formula	case	functional	remark	change in electron barrier height on polarisation reversal (pointing away from the electrode minus towards it) [eV]
zero-bias MIM junction of FE Hf₀.₅Zr₀.₅O₂(001) (Pca2_1) with Mo(110) on both sides	8 cation planes thick, ordered alloy, bcc Mo strained to fit the film, abrupt single-domain model, polarization counted from cubic fluorite, with 1/6 O removed for each outermost cation at its top interface, at the bottom electrode	PBEsol on r2SCAN+rVV10 geometries	the same calculation in r2SCAN+rVV10 missed its lab check; includes any change in the interface's bonding	0.05
zero-bias MIM junction of FE Hf₀.₅Zr₀.₅O₂(001) (Pca2_1) with W(110) on both sides	8 cation planes thick, ordered alloy, bcc W strained to fit the film, abrupt single-domain model, polarization counted from cubic fluorite, with Al in place of all the outermost cations and 1/2 O removed for each outermost cation at its top interface, at the top electrode	r2SCAN+rVV10	this method missed its lab check; includes any change in the interface's bonding	0.83